Simulation summary

According to r2SCAN, TiIn3 (100) in I4/mmm, #139 (4.2-Å-thick slab) has a WF of 4.02 eV.

According to HSE06, MoPd3 (100) in I4/mmm, #139 (3.8-Å-thick slab) (remark: doubtful) has a WF of 4.99 eV.